The reaction N-H* + SiH4 → N-SiH3* + H2 on amorphous Si3N4 film surface with NH2 and NH site densities of 4.3 and 4.3 nm⁻², respectively (1.16 nm² cell, gas at 10 Pa) was studied in transition-state theory on HSE06-D3(BJ)//r²SCAN+rVV10 (remark: r2SCAN+rVV10 missed its lab check on sticking probabilities; its edge-sharing tetrahedra may be unusually reactive; one patch of a glass that a learned potential made; the saddle may be that of another motion; the slab has a lower form), where its log10 of net reaction events per site per second at 150 °C, disregarding competing reactions equals -11.7, its log10 of net reaction events per site per second at 250 °C, disregarding competing reactions equals -9.4, its log10 of net reaction events per site per second at 350 °C, disregarding competing reactions equals -7.8 and its log10 of net reaction events per site per second at 450 °C, disregarding competing reactions equals -6.6.